- Ga3PAs2 (010) (space group Imm2), slab thickness = 11.8 Å: HSE06@PBE electron affinity 3.77 eV
- GeSiN2O (100) (space group P2_1), slab thickness = 9.6 Å: r²SCAN electron affinity 3.57 eV
- PbRuO4 (space group P-421m), (100) surface, 4.7 Å film: LDA electron affinity 5.47 eV
- GaSb (110), slab thickness = 8.6 Å: PBE electron affinity 3.76 eV [measured: electron affinity 4.06 eV (single crystal, (110) face, photoelectric threshold minus gap)]
- 3R-MoSe2, 2D sheet, N = 2 layers: HSE06@PBE (remark: doubtful) electron affinity 3.54 eV
- lonsdaleite (C), (10-10) surface plane, 8.7 Å thick hydrogen-passivated film: HSEsol electron affinity 0.83 eV
- α-As2Te3 (100) (space group C2/m), slab thickness = 7.0 Å: BLYP electron affinity 3.79 eV
- CrI3, 2D sheet: PBE electron affinity 4.50 eV
- HfPt2S6 (space group C2/m), sheet, 2 layers: PBE+D3(BJ) electron affinity 4.85 eV
- hexagonal BaCl2 (10-10), slab thickness = 13.8 Å: PBE0@PBE electron affinity 1.38 eV
- MoSSe, 2D sheet: HSE06@PBE electron affinity 3.73 eV
- hexagonal Na3Bi (10-10) (space group P6_3/mmc), slab thickness = 4.7 Å: LDA electron affinity 2.74 eV
- Hg2Zn2Se2TeS (11-20) (space group R3m), slab thickness = 8.6 Å: PBE electron affinity 4.46 eV
- Al3P2As, slab cut parallel to the (100) plane, around 8 Å thick, {110} surface in the parent cubic setting, substitutional N on the outermost As sites: optB86b-vdW electron affinity 4.08 eV
- Sb3GaSe4Te2 (space group Cm), sheet, 2 layers: PBE+D3(BJ) (remark: doubtful) electron affinity 4.22 eV
- Au2SO4 (space group Fddd), 2D sheet, layer number N = 1: r²SCAN+D3(BJ) electron affinity 3.87 eV